DFT results

trigonal Cu2Mg2Ca3P4 (P-3m1), Cu_P^{0} defect (7-fold site), 33-atom supercell, referenced to the pure elements
functional: PBEsol+D3
remark: doubtful: it includes the strain energy of another functional's geometry
ΔEf: 4.18 eV

Al5As3Se3 (Pm), neutral As vacancy (site 2 of 2), 33-atom cell, from the pure elements
functional: DFT (PBEsol)
ΔEf: 3.88 eV